Sn3Y7C2 [#139] / r2SCAN / mass per unit volume: 5.55 g/cm3 / ΔE vs. competing phases: -1 meV atom⁻¹ / cohesive energy: 5.30 eV per atom / DOS(EF): 0.36 per eV per atom